We ran HSE03 on Sr substituting for Ba in Ba2CdReO6 (Fm-3m) (1 in 8) and found that its near-Fermi-level density of states (DOS, window half-width ≈ 0.4 eV) is 0.045 states/eV per atom, its spin polarisation of the electronic states near the Fermi level is 96.28 %, its net spin magnetization integrated over the cell is 4 Bohr magnetons and its maximum spin magnetic moment on a single atom is 0.528 Bohr magnetons.
We ran r2SCAN on substitutional Y on the Ba site in cubic barium disilicide (on 1 of 8 sublattice sites) and found that its substitutional energy is 0.59 eV.
We ran r2SCAN on a neutral Si antisite on the Rh site in YRhPtSi₂ (No. 119) (periodic cell with 25 atoms) and found that its near-Fermi-level density of states (DOS, window half-width ≈ 0.4 eV) is 0.435 states/eV per atom.
We ran r2SCAN on substitutional Sb on the Sn site in Zr₂Sn (No. 129) (on 1 of 8 sublattice sites) and found that its a-axis length is 4.127 Å, its c-axis lattice parameter is 8.085 Å, its doped-site bond distance d_avg, averaged over the 9 nearest neighbours is 3.006 Å and its per-atom volume change ΔV/V_0 is -0.199 %.
We ran r2SCAN on a neutral Nb antisite on the Pt site (site 2 of 4) in Zr₂NbPt₉ (No. 123) (24 atoms per supercell, pure elements as reference) and found that its ΔE_f is 1.38 eV.
We ran HSE06 on Cu substituting for Pt (4-fold site) in Y2Pt3ZnGa4 (C222) (1 in 9) and found that its substitutional energy is 1.58 eV.
We ran SevenNet-l3i5 (machine-learned potential) on Si substituting for O (next to 2 Sn) in La2Sn2O7 (Fd-3m) (1 in 28) and found that its substitutional energy is 7.84 eV.
When HfMn₂Ga₅ (No. 12) is calculated with PBEsol (remark: doubtful: it relaxed to a cell whose proportions differ from the given one's by over 8%), the near-Fermi-level density of states (DOS, window half-width ≈ 0.4 eV) is 0.418 states/eV per atom, the spin polarisation of the electronic states near the Fermi level is -11.67 % and the maximum spin magnetic moment on a single atom is 2.317 Bohr magnetons.